DFT results

Within HSE06+D3(BJ), BiBr2S2Sb in P-1 (remark: doubtful) is found to have a hole eff. mass (directional harmonic avg.) of 0.936 m_e.